DFT results

According to TM, Ca<sub>2</sub>Ir<sub>3</sub>As<sub>4</sub> (#99) (+0.75% uniaxial strain parallel to [001]) (remark: doubtful) has an electronic DOS in a window of about ±0.2 eV centered on the Fermi energy of 0.405 states/eV per atom. At the r2SCAN meta-GGA level, Mn<sub>3</sub>Ag<sub>2</sub> (#139) shows an electronic DOS in a window of about ±0.2 eV centered on the Fermi energy of 0.601 states/eV per atom, a spin polarisation of the electronic states near the Fermi level of -54.16 %, a G<sub>H</sub> of 36.04 GPa, a polycrystalline Young's modulus (Hill) of 94.49 GPa, an elastic stiffness c11 of 181.9 GPa and an elastic stiffness c12 of 13.34 GPa. According to rMS-RPBEl, ZrPd<sub>5</sub>Ga (#123) (-1% uniaxial strain parallel to [001]) has an electronic DOS in a window of about ±0.2 eV centered on the Fermi energy of 0.176 states/eV per atom. According to DFT (PBEsol), NbGeAs (#129) has an electronic DOS in a window of about ±0.2 eV centered on the Fermi energy of 0.299 states/eV per atom, a G<sub>H</sub> of 92.28 GPa, a polycrystalline Young's modulus (Hill) of 231.0 GPa, an elastic stiffness c11 of 261.8 GPa, an elastic stiffness c12 of 104.9 GPa and an elastic stiffness c13 of 85.30 GPa. According to DFT-LDA, ZrCuF<sub>6</sub> (#225) (lattice fixed to that of ZrAuF<sub>6</sub>) (remark: doubtful: the average over energy may be far from the value at the Fermi level itself, and can even change the other way) has an electronic DOS in a window of about ±0.2 eV centered on the Fermi energy of 0.544 states/eV per atom. At the BEEF-vdW level, Cu3AsTe4 (I-42m) (+1.5% shear strain between [110] and [001]) shows an electronic DOS in a window of about ±0.2 eV centered on the Fermi energy of 0.376 states/eV per atom. At the r2SCAN+SOC level, TiAl<sub>2</sub> (#181) shows an electronic DOS in a window of about ±0.2 eV centered on the Fermi energy of 1.139 states/eV per atom. According to r2SCAN+D3(BJ), AuGaSTe (#160) has an electronic DOS in a window of about ±0.2 eV centered on the Fermi energy of 0.196 states/eV per atom and a mean Fermi velocity ⟨v<sub>F</sub>⟩ of 3.504 10⁵ m/s. At the DFT (PBEsol) level, HfNi3Si4 (Pm) (-4.5% biaxial strain in the (010) plane, other dimensions held) shows an electronic DOS in a window of about ±0.2 eV centered on the Fermi energy of 0.369 states/eV per atom, a ΔE vs. the undeformed cell of 75.60 meV per atom and a half-trace of the in-plane stress tensor (compression negative) of -22.05 GPa. At the DFT (PBEsol) level, Sr2RuPd3Ga4 (P-4m2) shows an electronic DOS in a window of about ±0.2 eV centered on the Fermi energy of 0.443 states/eV per atom. According to HSE12s, NdRh2Cd (Pmma) has an electronic DOS in a window of about ±0.2 eV centered on the Fermi energy of 0.507 states/eV per atom. According to r2SCAN+rVV10+SOC, Ba<sub>2</sub>Ag<sub>4</sub>InSn<sub>3</sub> (#115) has an electronic DOS in a window of about ±0.2 eV centered on the Fermi energy of 0.446 states/eV per atom.